Calculated properties

Calculations on MoW₂Al₃ (P2/m, No. 10) with EAM (force field) yield a bulk modulus of 107 GPa.